Computed values

isolated Zn adatom on H-terminated Si(100)-(2×1) (one H per dimer atom) | transition-state theory on PBEsol with r2SCAN+rVV10's prefactor (remark: the same calculation in r2SCAN+rVV10 missed its lab check on barriers) | rate per path of hopping in the easiest direction (25 °C) 8.5e+07 s⁻¹ | rate per path of hopping in the easiest direction (100 °C) 8.8e+08 s⁻¹ | rate per path of hopping in the easiest direction (250 °C) 1.3e+10 s⁻¹ | rate per path of hopping in the easiest direction (400 °C) 5.5e+10 s⁻¹
CO adsorbed on Al-terminated γ-TiAl(110) precovered with 17.5 Al per nm², 1.37 nm² cell | r2SCAN+rVV10//rev-vdW-DF2 (remark: the same calculation in rev-vdW-DF2 missed its lab check on clean surfaces; the slab's lower magnetic state isn't used) | adsorption energy (negative if bound) -0.71 eV | change in adsorption energy from the clean surface (positive if weaker) 0.99 eV
interstitial O at the (11-22) twin boundary in WC-type TaN, one solute atom per 0.84 nm² | r²SCAN (remark: not checked against measurements; the host has moments that may be an artifact) | Rice-Wang change in the work of separation per solute atom (negative if embrittling) (solute at its most stable site on either fracture surface) -1.45 eV | change in the work of separation per area (solute at its most stable site on either fracture surface) -0.28 J/m² | free-surface segregation energy from an interstitial site in bulk TaN (negative if bound) (solute at its most stable site on either fracture surface) -5.32 eV
a 6-layer stack of BN in Ab Bc Ca Bc Ca Bc stacking, sites lettered from the bottom, anions in capitals | r2SCAN+rVV10 (remark: not checked against measurements) | share of the valence band maximum on layer 6 from the bottom 0.00 % | conduction band minimum relative to the vacuum above (at M) -1.208 eV | share of the conduction band minimum on layer 1 from the bottom 6 % | share of the conduction band minimum on layer 2 from the bottom 18 % | share of the conduction band minimum on layer 3 from the bottom 46 % | share of the conduction band minimum on layer 4 from the bottom 19 %
reaction (Cp)* → cyclo[CCHCHCHCH]* + H* on Si-terminated MnP-type RhSi(011) (axes b < a < c) precovered with 12.6 Si per nm², 1.58 nm² cell | RPBE//rev-vdW-DF2 (remark: the surface itself rearranges; the barrier may be too high, as the path starts above the reactants' lowest state; the search may have missed a lower arrangement of the layer) | activation barrier from the adsorbed reactant 1.30 eV | reverse activation barrier from the separately adsorbed products 1.61 eV
hydroxylated α-Al₂O₃(0001) slab carrying 15.3 bridging OH groups per square nanometre, reaction O-H* + NbF5 → O-NbF4* + HF (first ligand exchange), 1.37 nm² cell | RPBE//r2SCAN+rVV10 (remark: r2SCAN+rVV10 missed its lab check on barriers; other bonds change too) | activation barrier (from the adsorbed state) 1.06 eV
adsorbate-free wurtzite-structure ZnO(101̄0), ordered monolayer of the amine C4H11N (R-NH2 → RNH2*, R = butyl), 2.98 molecules per nm², 1 per cell | optB88-vdW on rev-vdW-DF2 geometries (remark: this kind of calculation missed its lab check; such changes were mostly too negative) | change in work function on coating (the step in the vacuum level, with no band bending) -2.06 eV
GeH₃CH₂CH₃ + Zn(C₂H₅)₂ → GeH₂(CH₂CH₃)₂ + ZnH(C₂H₅) (gas-phase ligand exchange) | r2SCAN-D4//ωB97X-D3(BJ) (remark: not checked against measurements) | reaction enthalpy at 298 K -11.3 kJ/mol
4H-silicon carbide, B(Si)–Cl(C) pair, 4H polytype, charge +1, spin 1/2, on the hexagonal site of C and the quasi-cubic site of Si, about C1 symmetry, nucleus: Cl with 3 Si at 2.20 to 2.48 Å and 1 B at 2.36 Å, part of the defect, 2.48 Å from the atom with the most spin | PBEsol on HSE06 geometries (remark: the sign means little, as η is near 1) | quadrupole coupling eQVzz/h of ³⁵Cl 17.9 MHz
hexagonal vanadium disilicide [P6₂22], one Br atom captured by the Si monovacancy, Br next to 5 V and 9 Si, including the vacancy's formation, Br taken from HBr with release of H2, removed Si referred to the pure element | r2SCAN+rVV10 on rescaled r2SCAN geometries (remark: not checked against measurements) | solution energy (without zero-point energy) 3.87 eV | solution energy (with zero-point energy from r2SCAN) 3.88 eV
W(CO)6 adsorbed on GaN(0001), with NH2 on three in four of the top Ga atoms and NH3 on the rest, coverage 0.95 per nm², intact | ωB97M-V//r2SCAN+rVV10 (remark: not checked against measurements; the slab has an unscreened polarization field) | adsorption energy (negative if bound) -0.51 eV
wz-AlN:Mg,Hf with 16.7% Mg and 16.7% Hf as percentages of all cation sites, (0001) film at +2% biaxial strain, one quasi-random Al32Mg8Hf8N48 cell, uniform polarization reversal through the layered hexagonal structure | HSE06 on r2SCAN+rVV10 geometries (remark: not checked against measurements) | switching barrier 139.9 meV per formula unit